DFT results

formula  symmetry  theory  result
Rb2LiAlP2  Ibam, no. 72  r2SCAN+rVV10  quadrupole coupling size (Li) 0.132 MHz; highest NQR line (Li) 0.066 MHz; field gradient Vzz (Al) 0.25 ×10²¹ V/m²; field gradient's asymmetry (Al) 0.32; quadrupole coupling size (Al) 0.883 MHz; highest NQR line (Al) 0.260 MHz
CsHgPuTe3  P2_1/m, no. 11  r2SCAN+rVV10  net magnetic moment 0.00 μB per atom
LaV2Ir2  I4/mmm, no. 139  DFT-r2SCAN  mean Bader charge (La) 1.53 e; mean Bader charge (V) 1.07 e; mean Bader charge (Ir) -1.83 e
Ti4OTe9I4  C2/c  r2SCAN+rVV10  electron mass (at 5° from c) 1.1 m_e; electron mass (at 5° from the normal to the bc plane) 5.0 m_e; electron mass (along b) 10 m_e